Calculated properties

Formula; Space group; Method; Remark; Energy of mixing from BeZnPb2P2As2 and BeZnPb2Sb2As2 in the P1 structure [meV/atom]
BeZnPb2SbPAs2; P1; optB86b-vdW; doubtful: it includes the strain energy of another functional's geometry; 9.815